1. Hf atom dissolved interstitially in amorphous Ru50Zr50, largest-void insertion with ionic relaxation, mean of the per-site values: DFT-r2SCAN (remark: not checked against measurements; a learned potential made the glass; other atoms move most in some hops) solution energy at the easiest hop's saddle (against bulk Hf) 1.05 eV